Simulation summary

Task: estimate the vdW-DF-cx result for CuBa2P2O8 (C2/m) (remark: not the ground state).
Answer: net magnetization 0.0 μB/atom

Q: What does N12-SX give for the (0 0 1) surface plane of lanthanum tantalate (I4_1/a) (5.7 Å thick layer)?
A: The CBM depth below vacuum is 1.5 eV.

Q: What does LDA give for Rb2Mn3Se4 (Ibam) (remark: not the ground state)?
A: The maximum site-projected spin moment is 4.728 Bohr magnetons.

Q: What does rVV10 give for a freestanding sheet of thorium nitride iodide (P4/nmm) (number of layers: 3)?
A: The VBM depth below vacuum is 6.0 eV.

Q: What does LDA give for the (1 0 0) surface plane of AcHO2 (P2_1/m) (4.3 Å thick layer)?
A: The computed energy gap is 3.0 eV.

Q: What does PET-OMAD-S (machine-learned potential) give for a neutral Sn antisite on the Si site (site 5 of 7) in Si7Ge4Sn3 (Cm) (relative to the pure elements, supercell of 42 atoms)?
A: The defect formation enthalpy ΔH_f is 0.2 eV.

Task: estimate the r2SCAN+rVV10 result for Ir4Fe2Cr3 (Immm) (remark: not the ground state).
Answer: net magnetization 1.3 μB/atom

Task: estimate the PBEsol result for a neutral Ti vacancy in TiCuAl6 (Cmmm) (32-atom cell, from the pure elements).
Answer: defect formation enthalpy ΔH_f 2.5 eV